DFT results

Calculations on a C atom (in a molecule with no bond to the surface; bonded to 2 H, C and Zn; one of 2 alike) of intact adsorbed ZnEt2 on silylated SiO$_2$ (α-cristobalite, (101) face) with 2.4 –OSi(CH₃)₃ and 2.4 residual OH per nm² (coverage 0.61 per nm²) with r2SCAN+rVV10 (remark: one of several forms of this termination) yield a C–H bond length of 1.10 Å, a carbon–carbon bond length of 1.53 Å, a C–Zn bond length of 1.95 Å and a z − z(top heavy atom of the adsorbate-free surface) of -0.3 Å.
Calculations on a C atom (in C6H15O3Ti; bonded to 3 H and C; one of 4 alike) of the adsorbed product of the step O-Ti(OiPr)3* + H2O → O-Ti(OH)(OiPr)2* + iPrOH (earlier: Ti(OiPr)4 binds at O-H and loses OiPr as iPrOH) on hydroxylated ($\bar{1}$11) face of monoclinic-phase HfO$_2$ bearing 2.3 terminal and 2.3 bridging OH groups per square nanometer (coverage 0.76 per nm²) with r2SCAN+rVV10 (remark: the product may have lower forms) yield a C–H bond length of 1.09 Å, a carbon–carbon bond length of 1.52 Å and a z − z(top heavy atom of the adsorbate-free surface) of 2.0 Å.